PBEsol + Boltzmann transport with a constant mean free path predicts that tetragonal YCoIn₅ in P4/mmm (r2SCAN structure) (remark: the same calculation in r2SCAN missed its lab check) has a low-field ordinary Hall constant at 295 K for a field applied along the a direction (positive if hole-like) of 2.97 ×10⁻¹⁰ m³/C, a RH (ordinary, B → 0, B ∥ c, T = 295 K, negative if electron-like) of -2.62 ×10⁻¹⁰ m³/C and an ordinary ⟨RH⟩ (295 K, B → 0, orientation average) of 1.10 ×10⁻¹⁰ m³/C.
RPBE gives trigonal SiO₂ in P3₁21 (α-quartz structure, in shear on (10-11) along [-12-10], other stresses relaxed) (remark: the indices depend on the axes' setting, which may be turned 180° about c from the usual one; past the peak, where the crystal may have given way) a τ_true(γ = 6.6%) of 2.53 GPa.
hybrid DFT (HSE06) predicts that an N dangling bond (backed by two Si) with added H near the interface of SiO2 on Si3N4 (5.1 Å into the amorphous Si3N4 from interface 1) (remark: one site in one model; shallow levels aren't counted; a lower structure may be missing) has a Fermi-level-independent charge state in the band gap of amorphous Si₃N₄ of 0.00 e.
DFT (r2SCAN) predicts that a Zn atom (bonded to 4 O at 1.88 to 2.13 Å) in non-crystalline Ga-Zn oxide of metal composition Ga:Zn = 1:1 (defect-free, quenched sample 1) (remark: such values missed their lab check; a learned potential made the glass) has a ⁶⁷Zn NQCC (C_Q) of 25.4 MHz and an asymmetry ηQ of the quadrupole coupling tensor of 0.72.
ωB97M-V/SMD//B3LYP-D4 gives the reaction in water in which ethaneperoxoic acid oxidizes the germanium cluster model Ge(GeH₃)₃-H at its Ge–H bond (3 further explicit waters, etchant at 1 mol/L, one-step oxidation) (remark: this method missed its lab check; probably too high, as this functional overestimates saddles with a long O-O bond) an electronic energy of the transition state relative to the separated reactants (Ge-O forms, H-O forms, Ge-H breaks and O-O breaks) of 70.7 kJ/mol.
PBE0-D3(BJ) predicts that the gas-phase reaction HfCl3(OH) → HfCl2(OH) + Cl (remark: not checked against measurements) has a BDE at 298 K of 502.5 kJ mol⁻¹ and a molar reaction entropy Δ_rS_m at 298 K and 1 bar of 139 J/(mol K).
B2GP-PLYP-D3(BJ)//ωB97X-D3(BJ) predicts that the dissociative attachment of a free electron to ZnBr₂ (gas phase, products ZnBr⁻ and Br) (remark: not checked against measurements) has a 0 K thermochemical limit for the reaction of 1.59 eV.
DFT (r2SCAN) gives Mg/Hf co-substituted wurtzite-type AlN with cation fractions x_Mg = 25% and x_Hf = 25% and the dopants fully segregated to every second cation plane normal to [0001] (stress-free, Al24Mg12Hf12N48 cell) (remark: the same calculation in HSE06 missed its lab check) a calculated electronic band gap (counting any defect levels) of 1.64 eV.